## AgReCl6 [C2/m]
r²SCAN+rVV10 results
effective mass of holes in the [101] direction: 0.95 m_0
b-axis hole mass m$_h$,b: 5.4 m_0
effective mass of holes at an angle of 3° to [10−1]: 13 m_0

## BaSr2MnS4 [Cmcm]
r²SCAN+rVV10 results
hole effective mass along [001]: 0.74 m_0
m*$_h$,a: 9.7 m_0
b-axis hole mass m$_h$,b: 21 m_0

## MnNa$_3$K$_3$Br$_8$ [R-3m]
r²SCAN+U+rVV10 results
ab-plane hole mass: 3.4 m_0
hole effective mass along [001]: 8.5 m_0

## Ba2ThO4 [Pbam, #55]
DFT (r2SCAN) results
m*$_h$,a: 4.7 m_0
hole effective mass along [001]: 7.7 m_0
b-axis hole mass m$_h$,b: 8.2 m_0